First-principles data

Compound  System  Method  Remark  Interaction energy (0.7 Å apart) [eV]  Interaction energy (0.8 Å apart) [eV]  Interaction energy (0.9 Å apart) [eV]  Interaction energy (1 Å apart) [eV]  Interaction energy (1.1 Å apart) [eV]  Interaction energy (1.2 Å apart) [eV]
an isolated pair of neutral Ni and Sn atoms  lowest electronic state found, relative to the separate atoms  scalar-relativistic ωB97M-V  not checked against measurements  644.9  395.0  248.9  157.9  98.80  61.69